When ZnO (P63mc) with Ca on 2.78% of the Zn sites (1.2×10²¹ cm⁻³) (periodic array of neutral dopants, at the undoped r2SCAN lattice, no spin-orbit coupling) is calculated with LAK on r²SCAN geometries (remark: not checked against measurements), the conduction-band velocity normalised to the undoped value, after correction for supercell folding, at the energy to which one electron per dopant would fill the band is 1, the unfolded conduction band (CB) weight at the Fermi level for an electron density equal to the dopant density is 97 %, the Ca character of the conduction band at the Fermi level corresponding to one electron per dopant is 0.4 % and the projected weight of the undoped conduction band on the atom to be replaced, at the level one electron per dopant would reach is 1.2 %.
We ran DFT-r2SCAN on an O atom (bonded to 4 Zn; 3.68 Å from the defect) at interstitial H (charge +1; as a hydroxyl; nearest metals Zn at 2.5 Å, Zn at 2.6 Å, Zn at 2.6 Å, Zn at 2.7 Å and Zn at 2.7 Å) in a-InZnO (In:Zn = 1:1) (remark: not checked against measurements; a learned potential made the glass; the structure isn't a minimum in HSE06; includes a lasting rearrangement of the glass; without the cell's charged background, about 0.2 eV higher per unit of positive charge; with the core hole its sign may differ) and found that its initial-state O 1s binding energy relative to the average for oxygen in the defect-free film is 0.10 eV and its initial-state O 1s core-level shift (CLS) from the same atom's binding energy in the pristine structure is 0.17 eV.
When a cadmium substitutional on aluminum (CdAl) in corundum (aluminum oxide) (lowest-energy configuration for each charge state) is calculated with DD-r²SCAN (remark: not checked against measurements), the relaxation volume in charge state +1 with the Fermi level at the valence band maximum is 10.3 Å^3 and the relaxation volume of the defect with charge +1, electron chemical potential at the CBM is 18.3 Å^3.
When the reaction O-HfI3* + H2O → O-HfI2(OH)* + HI (co-reactant's ligand exchange; following O-H* + HfI4 → O-HfI3* + HI; the grafted Hf is bonded to two O and one OH of the surface) on hydroxylated monoclinic HfO2(-111), with 2.3 terminal OH and 2.3 bridging OH per nm² (1.31 nm² cell) is calculated with r²SCAN+rVV10, the Hf-O internuclear distance across the new bond in the optimized product structure is 1.91 angstrom.
We ran transition-state theory on rev-vdW-DF2//r²SCAN+rVV10 on the reaction [C5H7O2]* + TiCl4 → Cl* + [C5H7O2]TiCl3* at a full inhibitor layer of acetylacetone (enol) (bound by Hacac → C5H7O2* + ½ H2; 3.4 per nm²), less one molecule per cell, on clean TiN(100) surface (at a gas pressure of 10 Pa, in a 1.78 nm² simulation cell) (remark: not checked against measurements; from a constrained structure, not a true saddle; the adsorbed precursor is ionized, so this holds only at about one per cell; with estimated vibrations) and found that its base-10 logarithm of the unimolecular rate constant from the adsorbed state in s⁻¹ at 250 °C is 8.1.
We ran DFT-HSE06 on an Al atom (bonded to 5 O at 1.75 to 1.96 Å; 5.5 Å into the amorphous Al2O3 from the interface) in a stack of Al2O3 on the Ga-terminated GaAs(001) surface (remark: one small model of the interface) and found that its aluminum partial atomic charge (IAO scheme, ground state) is 1.27 e.
We ran r²SCAN+rVV10 on polar orthorhombic (Pca21) Hf0.5Zr0.5O2 with Ce on 12.5% of the cation sites ((001) film at 0% biaxial strain, one quasi-random Hf14Zr14Ce4O64 cell, single domain, axis 1 the long one and 3 along the polarization as counted from fluorite) and found that its piezoelectric tensor component e33 at fixed internal coordinates is 0.64 C/m², its internal-strain term of e33 is -2.27 C/m² and its clamped-ion elastic stiffness C33 is 424 GPa.
We ran DFT (LDA) on Ti-doped t-Hf0.5Zr0.5O2 (P42/nmc, 6.25% Ti on cation sites) (Hf15Zr15Ti2O64 SQS supercell, one configuration, matched to the polar phase's (111) plane at 0% biaxial strain, own lowest-energy orientation) (remark: not checked against measurements) and found that its short lattice constant of the pseudocubic cell is 5.014 angstrom, its second-longest pseudocubic lattice parameter is 5.024 angstrom and its long-axis lattice parameter of the pseudocubic cell is 5.119 angstrom.
We ran HSE06-D3(BJ)//r²SCAN+rVV10 on the reaction OH* + AcOH → OAc* + H2O (AcOH = acetic acid) on Cu2O(100) with 5.6 bridging OH/nm² (model of native copper oxide) (slab cell with a surface area of 1.43 nm²) (remark: not checked against measurements) and found that its E(adsorbed products) − E(separated reactants) is -0.39 eV, its ΔE_rxn (separated reactants → separated products) is 0.06 eV and its by-product desorption energy is 0.46 eV.
When a Ga atom (bonded to 4 O; 3.91 Å from the defect) at interstitial H (charge +1; as a hydroxyl; nearest metals In at 2.6 Å, Zn at 2.7 Å, Zn at 2.7 Å, Zn at 2.7 Å and Ga at 3.3 Å) in low-density amorphous InGaZnO4 (5.24 g/cm³) is calculated with HSE06 on r²SCAN geometries (remark: such values missed their lab check; a learned potential made the glass), the C_Q(⁷¹Ga) is 14.1 MHz.
When the Rb + Ru system (two neutral atoms in free space) (lowest electronic state found, unrestricted calculation) is calculated with scalar-relativistic r²SCAN, the expectation value of S² at a separation of 0.7 Å is 0.75, the expectation value of S² at a separation of 0.8 Å is 0.75, the expectation value of S² at a separation of 0.9 Å is 0.75, the expectation value of S² at a separation of 1 Å is 0.75, the expectation value of S² at a separation of 1.1 Å is 0.75 and the expectation value of S² at a separation of 1.2 Å is 0.75.
We ran r²SCAN+rVV10 on a freestanding (10-10)-oriented film of wurtzite AlN (P63mc, 5 cation layers thick) (clean slab) (remark: not checked against measurements; the k-mesh can miss a band edge) and found that its Eea relative to the bulk conduction-band edge (mean of both sides) is 1.49 eV.
We ran r²SCAN+rVV10 on (Sc + Ta)-doped rutile TiO2 (8-f.u. cell, Ti sites substituted with 1 Sc and 1 Ta) (space group Cm, lowest-energy configuration sampled, fully relaxed at zero pressure, a ≤ b in the parent rutile frame) (remark: this method missed its lab check; functionals give different space groups; the cell is polar, so this may be a frozen ferroelectric's response; undoped rutile TiO2 comes out much too soft) and found that its soft-mode frequency (E ∥ a) is 24 1/cm, its frequency of the soft mode polarized along b is 24 1/cm, its frequency of the soft mode polarized along c is 100 1/cm, its soft-mode dielectric strength normalised to the sum over all polar phonons (E ∥ a) is 0.71, its soft-mode fraction of the ionic dielectric constant along b is 0.71 and its fraction of the c-axis ionic permittivity due to the soft mode is 0.34.
When a surface W atom (bonded to H and 10 W, and to C and Si of the adsorbate; 0.1 Å above the adsorbate-free surface's top heavy atom) beside reacted SiMe3(NHSiMe3) (split into C5H16NSi2 (on W) and CH3 (on W)) on clean W(110) surface (0.88 nm⁻² coverage) is calculated with r²SCAN on r²SCAN+rVV10 geometries (remark: other products may be lower), the ground-state Bader charge of W is 0.12 e and the Q_Bader of W (final state, incl. core-hole charge) is -0.49 e.
When the intermediate in the aqueous cleavage of the Si-H bond of Si(OH)F2-H by F⁻ (3 further explicit waters, etchant at 1 mol/L, associative path; at this point: adduct) is calculated with ωB97M-V/SMD//B3LYP-D4, the Wiberg bond index (WBI) for the Si-H bond to the departing group is 0.81, the charge of the central Si in Knizia's intrinsic atomic orbital scheme is 1.76 e and the IAO atomic charge on the departing H atom is -0.27 e.
When intact adsorbed AlMeCl2 on clean Ir(111) surface (0.98 nm⁻² coverage) is calculated with r²SCAN on r²SCAN+rVV10 geometries, the post-adsorption work function φ is 5.56 eV.
We ran r²SCAN+rVV10 on the etch step (*O)2SiF(OH) + HF(g) + H2O(g) → (*O)SiF2(OH) + *OH + H2O(g) (HF breaking the Si-O back bond, with H2O as the proton's relay) on amorphous SiO2 (4.1 OH/nm²) (initial bond lengths at one Si site: Si–F 1.59 Å, Si–O 1.59, 1.61, 1.63 Å, cell area 1.45 nm²) (remark: one patch of a glass that a learned potential made; one site of one small amorphous model; the reference surface relaxed to a lower form; the surface is metastable, as it has a lower form) and found that its zero-point correction to the activation barrier (from an intermediate) is -0.04 eV, its zero-point contribution to the energy of the transition state above the separated reactants is 0.19 eV, its ΔZPE of co-adsorption of both reactants, pre-reaction is 0.19 eV and its ZPE correction to the reaction energy (separated reactants → separated products) is 0.08 eV.
When a C dangling-bond center (C occupying an outermost-layer Si site, three back bonds to C) near the interface in model 4 of SiO2 on the (0001) and (000-1) faces of 4H-SiC (0.9 Å into the 4H-SiC from interface 1, the Si face, (0001), of 4H-SiC against SiO2, total charge 0, reaction: C-H → bare C + H in a nearby bond) is calculated with DFT-r2SCAN (remark: one path at one site in one model; the products have a lower arrangement; only H's modes are counted; the same calculation in HSE06 missed its lab check), the ZPE correction to Ea,fwd with ordinary hydrogen (protium) is -0.116 eV, the zero-point energy contribution to the forward reaction barrier for deuterium is -0.082 eV, the ZPVE correction to the reverse reaction barrier with H is -0.049 eV, the zero-point energy correction to the reverse barrier for deuterium is -0.035 eV, the reaction ZPE change, products minus reactants, with ¹H is -0.067 eV and the change in reaction energy due to zero-point energy, deuterated is -0.047 eV.
We ran PBEsol (partly with r²SCAN force constants) + T-matrix and Boltzmann transport on a tantalum substitutional on silicon (TaSi) in beta-silicon nitride (charge +1, defect conc. 1E20 cm-3, w/o free-carrier scattering) (remark: the same calculation in r2SCAN missed its lab check on dopants that give free carriers; the defect's scattering is probably a little low; this method makes the pure crystal's conductivity far too high) and found that its average inverse relaxation time for phonon-defect scattering at 2 THz (force-constant change ΔK only) is 1.2 ns⁻¹, its average inverse relaxation time for phonon-defect scattering at 3 THz (force-constant change ΔK only) is 12 ns⁻¹, its average inverse relaxation time for phonon-defect scattering at 4 THz (force-constant change ΔK only) is 19 ns⁻¹, its average inverse relaxation time for phonon-defect scattering at 6 THz (force-constant change ΔK only) is 100 ns⁻¹, its average inverse relaxation time for phonon-defect scattering at 8 THz (force-constant change ΔK only) is 87 ns⁻¹ and its average inverse relaxation time for phonon-defect scattering at 12 THz (force-constant change ΔK only) is 59 ns⁻¹.
We ran a mean-field microkinetic model on RPBE//rev-vdW-DF2 (worse than guessing on published processes) on thermal-mode ALD Mo on Mo(110) (precursor: MoO2Cl2, co-reactant: HCHO) (doses: 10 Pa for 2 s then 100 Pa for 10 s, with 5 s purges) (remark: this model missed its lab check; saturation is unsure, as dense layers rebuild the surface; no growth of Mo; that may be false, as this functional puts deposition too far uphill) and found that its net per-cycle Mo growth at 100 °C is 0.00 atoms/nm², its net per-cycle Mo growth at 200 °C is 0.00 atoms/nm², its net per-cycle Mo growth at 300 °C is 0.00 atoms/nm² and its net per-cycle Mo growth at 400 °C is 0.00 atoms/nm².
When a Cl atom (bonded to Ta) of intact adsorbed TaCl5 on bare TiSi2 (001) substrate (C54 phase) (0.64 nm⁻² coverage) is calculated with RPBE ΔSCF on r²SCAN+rVV10 geometries (remark: its lab check passed, but had no case like this; the thin slab distorts; the surface is metastable, as it has a lower form; at best metastable, as a reacted form is lower; a charge-transfer final state, so the main line may lie higher), the Cl 2p3/2 core-level binding energy relative to EF (calibrated against one experimental peak) is 197.47 eV.
We ran PBEsol ΔSCF on r²SCAN+rVV10 geometries on a surface O atom (bonded to 3 Zr, and to Hf of the adsorbate; 0.4 Å below the adsorbate-free surface's top heavy atom) beside intact adsorbed Hf(NMe2)4 on clean monoclinic ZrO2(-111) slab (0.75 nm⁻² coverage) (remark: its lab check passed, but had no case like this) and found that its O 1s XPS peak position on a binding-energy scale zeroed at the adsorbate-free surface's vacuum level and calibrated with one measured line is 535.17 eV and its ΔBE(O 1s) vs. the substrate peak is -0.17 eV.
When zinc diffusing by the vacancy mechanism in tetragonal titanium trialuminide (TiAl3) (I4/mmm, no. 139) (substituting for Al, as a complex with a vacant Al site) is calculated with optB86b-vdW on r²SCAN geometries (remark: not checked against measurements; an upper bound; activation energies built on it missed their lab check), the migration energy in the (001) plane is 0.94 eV, the Em (3D), upper bound is 1.35 eV and the energy of the highest solute–vacancy exchange transition state above the lowest-energy solute–vacancy pair is 0.94 eV.
We ran rev-vdW-DF2//r²SCAN+rVV10 on the reaction H(g) → H(surface) on initially bare bixbyite In2O3(111), after adsorbing 10.1 H per nm² (1.78 nm² cell) (remark: not checked against measurements; a rebuilt layer, which a real surface needn't reach; electrons probably enter the slab's conduction band, so it's sensitive to the cell and method) and found that its average ΔE of reaction over the coverage range from zero to the present coverage is -2.74 eV.